An ordered monolayer of the amine C18H39N (R-NH2 → RNH2*, R = octadecyl) on uncoated beta-Mo2N(001) was studied in BEEF-vdW on rev-vdW-DF2 geometries (remark: not checked against measurements; r2SCAN+rVV10's magnetism here may be an artefact; the uncoated surface has a lower, rebuilt form; a small difference, which magnifies errors), where its reaction energy ΔE_r per molecule inserted into the monolayer (from 3.69 to 5.54 molecules/nm², negative if downhill) equals -1.0 eV.

An ordered monolayer of the thiol C11H22S (R-SH → RS* + H*, R = undec-10-enyl, H* on a surface anion) on bare (-111)-oriented monoclinic ZrO2 surface was studied in optB88-vdW on rev-vdW-DF2 geometries (remark: not checked against measurements; a small difference, which magnifies errors; at one density or more, protons moved, so the layer isn't quite the equation's product), where its reaction energy ΔE_r per molecule inserted into the monolayer (from 2.25 to 4.51 molecules/nm², negative if downhill) equals -1.9 eV.

Within r²SCAN+rVV10 on rev-vdW-DF2 geometries, an ordered monolayer of the sulfonic acid C10H5F17O3S (R-SO3H → RSO3* + H*, R = 1H,1H,2H,2H-perfluorodecyl, H* on a surface anion) on bare wurtzite ZnO(10-10) (remark: not checked against measurements; a small difference, which magnifies errors) is found to have a reaction energy ΔE_r per molecule inserted into the monolayer (from 1.99 to 2.39 molecules/nm², negative if downhill) of -3.6 eV and a reaction energy ΔE_r per molecule inserted into the monolayer (from 2.39 to 2.98 molecules/nm², negative if downhill) of -4.2 eV.

An ordered monolayer of the alkyne C20H38 (R-C≡CH → RCC* + ½ H2, R = octadecyl) on clean Ta(110) was studied in rev-vdW-DF2 (remark: not checked against measurements; a small difference, which magnifies errors), where its reaction energy ΔE_r per molecule inserted into the monolayer (from 3.72 to 4.35 molecules/nm², negative if downhill) equals -5.3 eV and its reaction energy ΔE_r per molecule inserted into the monolayer (from 4.35 to 5.21 molecules/nm², negative if downhill) equals -4.8 eV.

An ordered monolayer of the thiol C6H5F9S (R-SH → RS* + H*, R = 1H,1H,2H,2H-perfluorohexyl, H* on a surface anion) on unmodified GaN (10-10) surface was studied in BEEF-vdW on rev-vdW-DF2 geometries (remark: not checked against measurements; a small difference, which magnifies errors), where its reaction energy ΔE_r per molecule inserted into the monolayer (from 2.03 to 2.43 molecules/nm², negative if downhill) equals -2.6 eV and its reaction energy ΔE_r per molecule inserted into the monolayer (from 2.43 to 3.04 molecules/nm², negative if downhill) equals -3.6 eV.

Within optB88-vdW on rev-vdW-DF2 geometries, an ordered monolayer of the sulfonic acid C6H6O3S (R-SO3H → RSO3* + ½ H2, R = phenyl) on clean Ag(111) (remark: not checked against measurements; a small difference, which magnifies errors) is found to have a reaction energy ΔE_r per molecule inserted into the monolayer (from 3.47 to 3.97 molecules/nm², negative if downhill) of -2.2 eV and a reaction energy ΔE_r per molecule inserted into the monolayer (from 3.97 to 4.63 molecules/nm², negative if downhill) of -2.2 eV.

An ordered monolayer of the carboxylic acid C8H8O2 (R-COOH → RCOO* + H*, R = benzyl, H* on a surface anion) on Al2O3(0001) (α phase, clean surface) was studied in rev-vdW-DF2 (remark: not checked against measurements; a small difference, which magnifies errors; at one density or more, includes a rearrangement of the surface), where its reaction energy ΔE_r per molecule inserted into the monolayer (from 3.41 to 5.11 molecules/nm², negative if downhill) equals -2.4 eV.

An ordered monolayer of the alcohol C8H18O (R-OH → RO* + H*, R = octyl, H* on a surface anion) on bare MgO(100) was studied in rev-vdW-DF2 (remark: not checked against measurements; a small difference, which magnifies errors; at one density or more, protons moved, so the layer isn't quite the equation's product), where its reaction energy ΔE_r per molecule inserted into the monolayer (from 3.25 to 3.79 molecules/nm², negative if downhill) equals -1.1 eV and its reaction energy ΔE_r per molecule inserted into the monolayer (from 3.79 to 4.55 molecules/nm², negative if downhill) equals -1.9 eV.